Calculated properties

hydroxylated α-cristobalite SiO2(101) (single silanols, 4.9 OH/nm²), band of the Si-O stretch of OH bonded to Si (the higher in wavenumber of 2 such; one mode per cell) at the reacting site after the step O-SiMe3* + ZrCp(NMe2)3 → O-Zr(C5H5)(NMe2)2* + SiMe3(NMe2) (earlier: SiMe3(NMe2) binds at O-H and loses NMe2 as HNMe2), 1.6 nm² cell by rev-vdW-DF2 (remark: such values missed their lab check in r2SCAN+rVV10; the product may have lower forms) => harmonic normal-mode frequency 944 cm-1
clean Si(100)-p(2×2) with buckled dimers, band of the Si-Cl stretch of Cl bonded to Si (2 modes per cell) at the reacting site after the step HfCl3* → HfCl2* + Cl* (earlier: HfCl4 dissociates at its bond to Cl), 1.2 nm² cell by rev-vdW-DF2 (remark: the product may have lower forms) => ω_harm (intensity-weighted mean) 493 cm-1